formula & symmetry & case & functional & lowest energy change on exchanging the positions of two dissimilar atoms [eV] \\
\hline
intermetallic Zr$_6$CoGa$_2$ & P$\bar{6}$2m & - & DFT-r2SCAN & 1.09 \\
intermetallic La$_3$Mg$_7$In$_4$ & Immm & elements: metals & DFT-r2SCAN & 0.24 \\
Ca3Rh2Bi3 & Cmcm & - & r2SCAN+rVV10 & 1.80 \\
NaPm$_3$Se$_4$ (sodium promethium selenide) & Pm$\bar{3}$m & - & r2SCAN+rVV10 & 0.31 \\